{"compound": "LaCu3Ga4 intermetallic", "space_group": "P4/mmm, No. 123", "method": "HSEsol", "DOS near EF (about ±0.4 eV) [states/eV per atom]": 0.383}
{"compound": "Ba2AgCuO4 (barium silver copper oxide)", "space_group": "P4/mmm, No. 123", "method": "SevenNet-0 (machine-learned potential)", "mean atomic volume [Å3/atom]": 16.7}
{"compound": "Zr2ZnC (zirconium zinc carbide)", "system": "film with its surfaces parallel to the (001) planes, roughly 9 angstroms thick, using the ordered phase's crystallographic axes, outermost zinc atoms replaced by lithium", "method": "SG4", "DOS near EF (about ±0.2 eV) [states/eV per atom]": 0.834}
{"compound": "discandium trisulfide(010) surface", "space_group": "Fddd, No. 70", "system": "d_slab = 10.3 Å", "method": "HSE06 hybrid DFT", "E_vac − E_VBM [eV]": 6.19}
{"compound": "In6AsSb5(110) surface", "space_group": "Amm2, No. 38", "system": "d_slab = 8.4 Å", "method": "DFT (PBEsol)", "surface energy σ [J m⁻²]": 0.44}
{"compound": "RbSbO2", "space_group": "C2/c", "system": "(001) surface, 9.3 Å film", "method": "HSE12s+SOC", "E_vac − E_VBM [eV]": 4.99}
{"compound": "1T-vanadium(IV) selenide", "system": "Sn_{Se} defect, substituted fraction x = 1/18", "method": "PBEsol+DMFT", "largest long-lived d-shell local moment in the paramagnetic state [μ_B]": 0.974, "largest instantaneous d-shell magnetic moment [μ_B]": 2.043}
{"compound": "HfZr5P2As2", "space_group": "Cm, No. 8", "method": "DFT (PBEsol)", "mean atomic volume [Å3/atom]": 19.5}
{"compound": "LiLaPtSn intermetallic", "space_group": "F-43m, No. 216", "system": "Ag_{Pt} defect, substituted fraction x = 1/8", "method": "r2SCAN+SOC", "energy of substitution [eV]": 1.85}
{"compound": "CoPt5Ni6 intermetallic", "space_group": "Immm, No. 71", "method": "EAM (force field)", "polycrystalline shear modulus in the Voigt-Reuss-Hill approximation [GPa]": 56.19, "Young's modulus (Voigt–Reuss–Hill average) [GPa]": 154.6, "Poisson's ratio (Voigt–Reuss–Hill average)": 0.376, "speed of sound (longitudinal, polycrystalline) [km/s]": 4.249, "transverse sound velocity vt of the polycrystalline aggregate [km/s]": 1.895, "Debye temperature derived from elastic moduli [K]": 276.0}
{"compound": "FeCo2Al3 intermetallic", "space_group": "P4/mmm, No. 123", "method": "PET-OMat-S (machine-learned potential)", "formation energy [eV atom⁻¹]": -0.52}
{"compound": "MgHgZn2S4 (magnesium mercury zinc sulfide)", "space_group": "R3m, No. 160", "system": "(11-20)-oriented surface, d_slab = 7.8 Å", "method": "HSEsol", "calculated minimum vertical band gap [eV]": 2.834}
{"compound": "strontium tin oxide", "space_group": "Imma, No. 74", "system": "Re_{Sr} defect, substituted fraction x = 1/8", "method": "MS-B86bl", "remark": "doubtful: the moment doesn't fit the electron count, so bands are partly filled on this k-mesh", "total spin moment ms of the cell [μ_B]": 3.963, "largest local spin magnetic moment μ_spin [μ_B]": 3.137}
{"compound": "Ga2S2Te", "system": "As_{Te} defect in a sheet, substituted fraction x = 1/12", "method": "HSE06 hybrid DFT", "remark": "doubtful: it includes the strain energy of another functional's geometry", "energy of substitution [eV]": 0.55}
{"compound": "Cd2Si", "space_group": "Fm-3m", "method": "HSE06 hybrid DFT", "DOS near EF (about ±0.4 eV) [states/eV per atom]": 0.166}
{"compound": "Li2HgSiSe4", "space_group": "I-42m", "method": "optB86b-vdW", "electron effective mass [m_0]": 0.17}